First-principles data

transition-state theory on r²SCAN+rVV10 gives the reaction O-H* + WF6 → O-WF5* + HF (first ligand exchange) on dried amorphous SiO2, with strained, exposed Si and 1.4 free OH per nm² (1.45 nm² cell) (remark: this method missed its lab check on barriers; may bind too strongly, as part of the slab is held; one patch of a glass that a learned potential made) a log10(k$_{f}$/s⁻¹) at 100 °C starting from the adsorbed pre-reaction complex of 2.5, a log10(k$_{f}$/s⁻¹) at 200 °C starting from the adsorbed pre-reaction complex of 4.4, a log10(k$_{f}$/s⁻¹) at 300 °C starting from the adsorbed pre-reaction complex of 5.7 and a log10(k$_{f}$/s⁻¹) at 400 °C starting from the adsorbed pre-reaction complex of 6.6.